Simulation summary

Task: estimate the PBEsol result for ordered Ba$_{0.5}$Ca$_{0.5}$TiO$_3$ (space group No. 225) (ε$_{biax}$ = +1.2% in the (001) plane).
Answer: energy relative to the unstrained structure 3.633 meV per atom and ⟨σ$_∥$⟩ (tension positive) 4.222 GPa